DFT results

When the band of the umbrella of CH3 bonded to In (2 modes per cell) at the reacting site after the step O-SiMe3* + InMe3 → O-InMe2* + SiMe4 (earlier: SiMe3(NMe2) binds at O-H and loses NMe2 as HNMe2) on low-cristobalite SiO2(101) (single-silanol coverage: 4.9 nm⁻²) (1.6 nm² surface cell) is calculated with GGA-PBEsol (remark: not checked against measurements; another conformer than in r2SCAN+rVV10; the product may have lower forms), the infrared intensity per cell for polarization perpendicular to the surface is 0.5 km/mol.